formula & symmetry & case & theory & remark & result \\
\hline
zinc-blende InP & F-43m & Sn migration by the vacancy mechanism, path: the lowest for long-range travel, on In's site, paired with a vacancy of In, charge -2 & HSE & the same calculation in r2SCAN missed its lab check & lowest principal value of the elastic dipole difference, saddle point minus orientation-averaged ground state (positive = expansive) -3.4 eV; middle eigenvalue of ΔP = P$_{saddle}$ − ⟨P$_{ground}$ state⟩, with ⟨ ⟩ the average over orientations (positive for lattice expansion) -1.1 eV; ΔP$_{max}$, largest principal elastic dipole of the transition state after subtracting the orientation-averaged ground-state dipole (positive for dilatation of the crystal) 5.3 eV \\
WCl$_4$⁻ formation by electron attachment to gas-phase WHCl$_4$ with loss of a neutral hydrogen atom & - & - & B2GP-PLYP-D3(BJ)//ωB97X-D3(BJ) & not checked against measurements & thermochemical reaction threshold ΔE(0 K) -0.22 eV \\
Pca2_1 Hf$_{0.5}$Zr$_{0.5}$O$_2$(111) ferroelectric capacitor with Ag(111) electrodes under short-circuit boundary conditions & - & 6-cation-plane slab with ordered cations, fcc Ag epitaxially strained to the slab, atomically abrupt contacts, no domain walls, zero of polarization at cubic fluorite & TASK on r²SCAN+rVV10 geometries & the same calculation in HSE06 missed its lab check; the electrode is strained by up to 6.6%; an electrode reconstructed & electron injection barrier at the electrode from which the polarization points away 1.90 eV; conduction-band offset from the electrode Fermi level (P toward the interface) 1.13 eV; p-type Schottky barrier with polarisation pointing away from the interface 3.41 eV; depth of the valence-band maximum below the electrode Fermi level (P toward the interface) 4.18 eV \\
Zn_Al point defect close to the interface of amorphous Al$_2$O$_3$ on amorphous InGaZn$_4$O$_7$ & - & distance to interface 1 = 5.2 Å, in a-Al$_2$O$_3$, O coordination number 4 & TASK & one site in one model; shallow levels aren't counted & only stable charge state within the gap of amorphous InGaZn$_4$O$_7$ -1 e \\
amorphous In-Ga-Zn-O (In:Ga:Zn = 2:1:1) & - & O atom (bonded to 1 In, 1 Ga and 1 Zn; 2.93 Å from the defect) at interstitial H (charge -1; as H on metal; nearest metals Ga at 1.7 Å, Ga at 1.7 Å, Ga at 2.8 Å, Ga at 3.1 Å and Zn at 3.3 Å) & r²SCAN & not checked against measurements; a learned potential made the glass; usually not the lowest form at this charge; without the cell's charged background, about 0.2 eV higher per unit of positive charge; with the core hole its sign may differ & initial-state chemical shift of the O 1s binding energy from its mean in the defect-free film 0.31 eV; initial-state O 1s core-level binding energy shift relative to the same atom in the defect-free structure -0.08 eV \\
non-crystalline Al$_2$O$_3$ carrying 7.2 fluorine atoms per nm² of surface & - & Cl atom (bonded to B, and to Al of the surface; Cl-B 1.88 Å, Cl-surface Al 2.59 Å) of intact adsorbed BCl3, coverage 0.90 × 10¹⁴ cm⁻² & r²SCAN+rVV10 & one small patch, and a learned potential made the glass; the surface is metastable, as it has a lower form; partly dissociated, with a bond stretched by over 18%; at best metastable, as a reacted form is lower; a bond of the surface opens & height relative to the topmost heavy atom of the surface before adsorption 2.0 Å \\
β-Si$_3$N$_4$(0001) with 6.0 × 10¹⁴ NH$_2$/cm² and 6.0 × 10¹⁴ NH/cm² & - & etch step (*N)2(*NH)SiF + HCl(g) + NH3(g) → (*N)2SiClF···*NH2 + NH3(g) (HCl adding across the Si-N back bond (to *NH), with NH3 as the proton's relay), computational cell spanning 1.50 nm² in the surface plane & r²SCAN+rVV10 & - & HOMO level of the slab before the etch step (E$_{vac}$ = 0) -4.42 eV; vacuum-referenced lowest unoccupied eigenvalue of the slab prior to the step -0.56 eV; highest occupied orbital energy ε$_{HOMO}$ of the slab relative to E$_{vac}$ (post-step, any volatile product removed) -4.64 eV; vacuum-aligned lowest unoccupied level of the product slab, free of gaseous products -0.72 eV \\
post-reactive complex for Rh(CH2CHCH2)3 + AlCl3 → Rh(CH2CHCH2)2Cl + Al(CH2CHCH2)Cl2 (ligand exchange, gas phase) & - & singlet state & PW6B95-D3(BJ)//ωB97X-D3(BJ) & not checked against measurements & enthalpy at 298 K with respect to the infinitely separated reactants -102.4 kJ mol⁻¹ \\